Within r²SCAN hyperfine tensor, the NV⁻ center in 3C-SiC with Sn at a back site under (+0.5, +0.5, 0)% strain is found to have a dipolar coupling constant b for ¹³C on site C1 of 24.4 MHz.